Calculated properties

InAlO2 (space group R-3m), interstitial P by r²SCAN => change in cell volume induced by one extra phosphorus atom 49.9 Å³, change in the cell's net magnetic moment due to a single phosphorus interstitial 0.00 Bohr magnetons
tetragonal WSi2 (space group I4/mmm), interstitial P by r²SCAN => change in cell volume induced by one extra phosphorus atom 20.5 Å³, change in the cell's net magnetic moment due to a single phosphorus interstitial 0.00 Bohr magnetons
BaNiGe (space group Pnma), interstitial P by r²SCAN => change in cell volume induced by one extra phosphorus atom 20.1 Å³, change in the cell's net magnetic moment due to a single phosphorus interstitial 0.00 Bohr magnetons
ScPdPt6 (space group P4/mmm), P interstitial defect by r²SCAN => change in cell volume induced by one extra phosphorus atom 21.6 Å³, change in the cell's net magnetic moment due to a single phosphorus interstitial 0.00 Bohr magnetons
TaMoC (space group C2/m), P interstitial defect by r²SCAN => change in cell volume induced by one extra phosphorus atom 14.5 Å³, change in the cell's net magnetic moment due to a single phosphorus interstitial 0.00 Bohr magnetons
akimotoite (MgSiO3) (space group R-3), interstitial P by r²SCAN => change in cell volume induced by one extra phosphorus atom 34.5 Å³, change in the cell's net magnetic moment due to a single phosphorus interstitial 1 Bohr magnetons
LiTaO2 (space group P6_3/mmc), P interstitial defect by r²SCAN => change in cell volume induced by one extra phosphorus atom 30.9 Å³, change in the cell's net magnetic moment due to a single phosphorus interstitial 0.69 Bohr magnetons
ZrGe2 (space group Cmcm), P interstitial defect by r²SCAN => change in cell volume induced by one extra phosphorus atom 29.8 Å³, change in the cell's net magnetic moment due to a single phosphorus interstitial 0.00 Bohr magnetons
Nb3B2 (space group P4/mbm), P interstitial defect by r²SCAN => change in cell volume induced by one extra phosphorus atom 15.5 Å³, change in the cell's net magnetic moment due to a single phosphorus interstitial 0.00 Bohr magnetons
MgRu2O6 (space group P4_2/mnm), P interstitial defect by r²SCAN => change in cell volume induced by one extra phosphorus atom 12.1 Å³, change in the cell's net magnetic moment due to a single phosphorus interstitial 0.00 Bohr magnetons
Zr2TaC3 (space group I4/mmm), P interstitial defect by r²SCAN (remark: with one C atom pushed out of its site) => change in cell volume induced by one extra phosphorus atom 23.7 Å³
Ni13Pt2 (space group P-1), interstitial P by r²SCAN (remark: with one Ni atom pushed out of its site) => change in cell volume induced by one extra phosphorus atom 3.4 Å³
ordered FeGe0.5Si0.5 (space group P4/mmm), P interstitial defect by r²SCAN => change in cell volume induced by one extra phosphorus atom 46.4 Å³, change in the cell's net magnetic moment due to a single phosphorus interstitial 4.58 Bohr magnetons
Ti4GeN2 (space group Cmcm), P interstitial defect by r²SCAN (remark: with one N atom pushed out of its site) => change in cell volume induced by one extra phosphorus atom 22.7 Å³
β-Nb2C (space group P-31m), interstitial P by r²SCAN (remark: with one C atom pushed out of its site) => change in cell volume induced by one extra phosphorus atom 13.6 Å³
Cs2K2TeO5 (space group P42/mnm), interstitial P by r²SCAN => change in cell volume induced by one extra phosphorus atom 53.1 Å³, change in the cell's net magnetic moment due to a single phosphorus interstitial 1 Bohr magnetons
Mn3C2 (space group R-3c), P interstitial defect by r²SCAN (remark: with one C atom pushed out of its site) => change in cell volume induced by one extra phosphorus atom 11.9 Å³
Ti2InN MAX phase, P interstitial defect by r²SCAN (remark: with one N atom pushed out of its site) => change in cell volume induced by one extra phosphorus atom 29.0 Å³
Hf3GaC (space group Cmcm), P interstitial defect by r²SCAN (remark: with one C atom pushed out of its site) => change in cell volume induced by one extra phosphorus atom 17.7 Å³
Mo3Zn2N (space group P4_132), P interstitial defect by r²SCAN => change in cell volume induced by one extra phosphorus atom 24.1 Å³, change in the cell's net magnetic moment due to a single phosphorus interstitial 0.00 Bohr magnetons
Mn3CoSi4 (space group R3), interstitial P by r²SCAN => change in cell volume induced by one extra phosphorus atom 14.0 Å³, change in the cell's net magnetic moment due to a single phosphorus interstitial -5.02 Bohr magnetons
Ta3Al2C (space group P4132), interstitial P by r²SCAN => change in cell volume induced by one extra phosphorus atom 15.5 Å³, change in the cell's net magnetic moment due to a single phosphorus interstitial 0.00 Bohr magnetons